Simulation summary

| crystal | symmetry | case | theory | formation energy [eV] |
|---|---|---|---|---|
| HfSn3O8 (hafnium tin oxide) | P2/m, #10 | neutral O vacancy (V_O) (site 2 of 4), 24-atom simulation cell, with respect to the elemental phases | DFT (PBE) | 4.0 |
| HfSiC2 | P3m1 | neutral C vacancy (site 2 of 6), 36-atom cell, from the pure elements | PET-OMat-S (machine-learned potential) | 1.5 |